{"formula": "hexagonal La2O3", "sg": "P-3m1", "case": "F on O's site next to Zr on La's site, charge -1, spin 1/2, on the O site with 6 La at a mean 2.73 Å, about C1 symmetry, nucleus: La with 7 O at 2.31 to 2.78 Å, 6.68 Å from the atom with the most spin", "xc": "DD-PBE0 on HSE06 geometries", "remark": "the cell is far too small for this state", "N↑ − N↓ in the atom's Voronoi cell [electrons]": 0.004}
{"formula": "diamond cubic Si", "sg": "Fd3̄m", "case": "defect pair of tellurium at a substitutional site and tellurium at a substitutional site, charge +1, spin 1/2, about C3v symmetry, nucleus: Si with 4 Si at 2.36 Å, 4.48 Å from the atom with the most spin, mean of 3 alike", "xc": "DD-PBE0 on HSE06 geometries", "remark": "probably depends on the cell's size", "N↑ − N↓ in the atom's Voronoi cell [electrons]": 0.002}
{"formula": "anatase (TiO₂)", "case": "titanium-site chromium, charge -1, spin 3/2, about D2d symmetry, nucleus: Ti with 6 O at 1.90 to 2.01 Å, 3.01 Å from the atom with the most spin, mean of 4 alike", "xc": "PBEsol on HSE06 geometries", "N↑ − N↓ in the atom's Voronoi cell [electrons]": 0.019}
{"formula": "MgO", "sg": "Fm-3m", "case": "Li on Mg's site next to N on O's site, charge 0, spin 1, about C2v symmetry, nucleus: Mg with 5 O at 2.03 to 2.12 Å and 1 N at 2.19 Å, 2.19 Å from the atom with the most spin, mean of 4 alike", "xc": "PBEsol on HSE06 geometries", "N↑ − N↓ in the atom's Voronoi cell [electrons]": 0.007}